First-principles data

hcp Rh(11-20) surface, slab thickness = 5.5 Å by DFT-LDA -> DOS near EF (about ±0.2 eV) 2.130 states/eV per atom
Be3Ga (P-6m2, #187), neutral antisite Be on the Ga sublattice (BeGa), 48-site supercell, μ_Be at the Be-rich limit by DFT (PBEsol) (remark: doubtful) -> E_form 0.70 eV
FeB-type TiSi (Pnma), (100) surface, 6.5 Å film by DFT (PBE) -> surface energy per unit area 2.29 J/m^2
WSSe (R3m), sheet, 2 layers by PBE+D3(BJ) -> mean NN distance 2.454 angstrom, geometric thickness (center to center of the outermost atoms) 9.475 angstrom, average interlayer distance d 6.213 angstrom
rhombohedral WS2 by DFT-LDA -> theoretical lowest direct bandgap 1.908 eV; vs experiment: smallest direct gap 2.06 eV (3R, 77 K, A exciton transition energy, exciton binding not added)
layered perovskite Sr2VO4(0 0 1) surface, slab thickness = 6.3 Å by HSE06 hybrid DFT -> largest on-site spin moment 0.799 μ_B
NbMoS2Se2 (P-6m2), neutral Mo-on-Se antisite, 24-atom cell by rev-vdW-DF2 -> DOS near EF (about ±0.4 eV) 0.463 states/eV per atom
FeCl2 (P42/mnm, #136) by DFT-LDA (remark: not the ground state) -> theoretical Eg 0.00 eV
Li8Na4Hg3Pb (Pm-3m, #221) by AM05 (remark: doubtful: it includes the strain energy of another functional's geometry) -> mixing energy relative to Li2NaPb and Li2NaHg in the Fm-3m structure 7.325 meV per atom
PtPdTe4 (P21/c, #14) by PET-MAD-S 1.6+D3(BJ) (machine-learned potential) (remark: without LO-TO splitting) -> ω_max(Γ) 154 cm-1
Nb4C3N2 (C2/m, #12) by r2SCAN meta-GGA -> DOS near EF (about ±0.4 eV) 0.203 states/eV per atom
ordered PbSe0.25Te0.75 (P4/mmm, #123), Sb atom occupying a Te lattice site (SbTe) (site 2 of 2), doped with 16.7% antimony by r2SCAN meta-GGA -> a-axis lattice constant 4.537 angstrom, c 12.93 angstrom, mean dopant-site bond length (CN = 6) 3.234 angstrom, ΔV/V (per-atom volumes) -1.039 %
PtSeTe(11-20) surface (P3m1, #156), slab thickness = 7.8 Å by DFT (PBE) -> surface energy per unit area 0.77 J/m^2
ordered LiSn0.25Ge0.75NO (P1, #1) by MACE-MPA-0 (machine-learned potential) -> cell volume per atom 11.9 Å³ per atom
3R-MoS2 (R3m), sheet, 3 layers by HSE06 hybrid DFT -> theoretical Eg 1.57 eV
ordered Sn0.5Ge0.5(11-20) surface (P3m1, #156), H-terminated 8.6 Å slab by r2SCAN meta-GGA -> surface energy γ relative to the bulk crystal and gas-phase H2 0.300 J/m^2